Computed values

crystal, space group, system, theory, remark, smallest eigenvalue of the on-site force-constant matrix of Hf [eV/Å²], Hf self-force constant in the principal direction of intermediate stiffness [eV/Å²], on-site force constant of Hf along the stiffest direction [eV/Å²]
beta-Si3N4, P63/m, "Hf on Si's site, charge -2", DFT (PBEsol), its small supercell probably lowers the symmetry, 19.1, 37.2, 37.7